First-principles data

| crystal | symmetry | system | functional | result |
|---|---|---|---|---|
| Li2Al | Cmcm | on the lattice of Li2Ga | PBEsol | density of states within about 0.2 eV of the Fermi energy 0.259 states/eV per atom |
| tetragonal Au<sub>2</sub>AgCuIn<sub>2</sub> | #115 | - | HSE06 | density of states within about 0.2 eV of the Fermi energy 0.348 states/eV per atom |
| NbAuB | P-62m | - | HISS | density of states within about 0.2 eV of the Fermi energy 0.569 states/eV per atom |
| cubic MgZrCuAg | #216 | - | HISS+SOC | density of states within about 0.2 eV of the Fermi energy 0.372 states/eV per atom; mean Fermi velocity ⟨v<sub>F</sub>⟩ 5.738 10⁵ m/s |
| orthorhombic IrPt<sub>2</sub>Ag | #47 | - | r2SCAN | density of states within about 0.2 eV of the Fermi energy 1.120 states/eV per atom; mean Fermi velocity ⟨v<sub>F</sub>⟩ 2.883 10⁵ m/s; arithmetic mean of the Voigt and Reuss shear moduli 79.62 GPa; Hill-averaged Young's modulus 214.4 GPa; VRH Poisson's ratio 0.347; longitudinal sound velocity v<sub>l</sub> (polycrystalline) 4.276 km s⁻¹ |
| NbMoGe4 | C2/m | - | PBEsol | density of states within about 0.2 eV of the Fermi energy 0.312 states/eV per atom; arithmetic mean of the Voigt and Reuss shear moduli 130.9 GPa; Hill-averaged Young's modulus 311.3 GPa; directionally averaged bare plasma frequency 3.961 eV; direction-averaged ρλ 17.76 10⁻¹⁶ Ω m²; VRH Poisson's ratio 0.189 |
| Ta3Mo | Cmcm | - | vdW-DF-cx | density of states within about 0.2 eV of the Fermi energy 1.030 states/eV per atom |
| NbRu3 | I4/mmm | - | r2SCAN | density of states within about 0.2 eV of the Fermi energy 0.995 states/eV per atom; mean Fermi velocity ⟨v<sub>F</sub>⟩ 4.870 10⁵ m/s; directionally averaged bare plasma frequency 7.250 eV; in-plane Drude plasma frequency 7.173 eV; Drude plasma energy ħω_p along the c axis 7.404 eV; direction-averaged ρλ 5.594 10⁻¹⁶ Ω m² |